{"formula": "tungsten diselenide (WSe2)", "sg": "#194", "case": "anion: Se", "xc": "HSE06+D3", "energy change on hydrolysis to give H2Se [eV per H₂O]": 1.04}